SrPbWMoO8 (I-4, tetragonal) by DFT-LDA => electron effective mass m* 1.36 m_0
CsLiGeF6 (P312, trigonal) by r²SCAN+rVV10 => electron effective mass m* 0.61 m_0
LiSrP (P4/nmm, tetragonal) by DFT-LDA (remark: doubtful) => electron effective mass m* 0.17 m_0
NaScTe2 (P-3m1) by TASK => electron effective mass m* 0.86 m_0
Cs2PoBrCl5 (I4mm, tetragonal) by DFT-LDA => electron effective mass m* 0.59 m_0
Rb3ClI2 (P-3m1, trigonal) by r2SCAN meta-GGA => electron effective mass m* 0.38 m_0
InGaB3P5 (Cm) by r2SCAN meta-GGA => electron effective mass m* 0.37 m_0
iron(III) tantalate (FeTaO4) (F222, orthorhombic) by HSE06 hybrid DFT => electron effective mass m* 0.59 m_0
Rb2SnH6 (Fm-3m, cubic) by MGGAC => electron effective mass m* 0.43 m_0
Be4CdTe5 (I-4m2, tetragonal) by r2SCAN meta-GGA => electron effective mass m* 0.38 m_0
CdHg2Zn2Te5 (Imm2, orthorhombic) by r2SCAN meta-GGA => electron effective mass m* 0.05 m_0
Ag2GaBTe2Se2 (C2, monoclinic) by PBEsol+D3 => electron effective mass m* 0.11 m_0
NbOsAs (F-43m) by r2SCAN meta-GGA => electron effective mass m* 0.30 m_0
ScGa2AlN4 (R-3m) by DFT-LDA => electron effective mass m* 0.51 m_0
Na2BaSnO4 (I-42m, tetragonal) by DFT (PBEsol) => electron effective mass m* 0.38 m_0
MgBePb2P4 (I-4, tetragonal) by MS1 (remark: doubtful) => electron effective mass m* 0.23 m_0
NaAg2InCl6 (R3, rhombohedral) by optB88-vdW => electron effective mass m* 0.38 m_0
Al3PAs2 (P3m1) by mTASK => electron effective mass m* 0.31 m_0
BiSbTe3 (Cm, monoclinic) by MGGAC => electron effective mass m* 0.17 m_0
Rb2AuAgSe2 (C2/m, monoclinic) by DFT (PBEsol) => electron effective mass m* 0.30 m_0
Cu2ZnI4 (P-42m, tetragonal) by OFR2 (remark: doubtful) => electron effective mass m* 0.25 m_0
MgCd2C3N6 (C2/m, monoclinic) by MGGAC => electron effective mass m* 0.65 m_0
TaNbN2 (Pmm2, orthorhombic) by r2SCAN meta-GGA => electron effective mass m* 0.49 m_0
YCuSnSeS2 (Cc) by DFT (PBEsol) => electron effective mass m* 0.69 m_0
Rb2PdSeS (C2/m, monoclinic) by HSE06 hybrid DFT (remark: doubtful) => electron effective mass m* 0.65 m_0
lutetium niobate (LuNbO4) (Cmc21, orthorhombic) by r2SCAN meta-GGA => electron effective mass m* 1.50 m_0
BeZnHgTe3 (Cc, monoclinic) by GLLB-SC => electron effective mass m* 0.11 m_0
Al4PAs2Sb (P-42m, tetragonal) by r2SCAN meta-GGA => electron effective mass m* 0.22 m_0
CaMgSe2 (P4/mmm, tetragonal) by HLE17 => electron effective mass m* 0.31 m_0
SrMgO2 (P4/mmm, tetragonal) by AM05 => electron effective mass m* 0.28 m_0
Mg2SbAsO6 (Cmcm, orthorhombic) by mBEEF => electron effective mass m* 0.88 m_0
Sn2Ge2STe2Se (Pm, monoclinic) by r²SCAN+rVV10 (remark: doubtful) => electron effective mass m* 0.20 m_0